Compound & System & Method & Remark & Quadrupole coupling C_Q of ¹⁷O [MHz] \\
\hline
low-density non-crystalline InGaZnO4 (mass density 4.75 g/cm³) & O atom (bonded to 2 In and 1 Ga; to 3 In and 1 Ga without the defect; 2.97 Å from the defect) at interstitial H (charge -1; as a hydroxyl; nearest metals Ga at 2.4 Å, Zn at 2.5 Å, In at 2.5 Å, Zn at 3.0 Å and In at 3.0 Å) & HSE06 on r2SCAN geometries & such values missed their lab check; a learned potential made the glass; it may ionize in a larger cell; metals trap two of the electrons, and in HSE06 such forms are almost never as stable as charge +1; the sign means little, as η is near 1 & 5.32 \\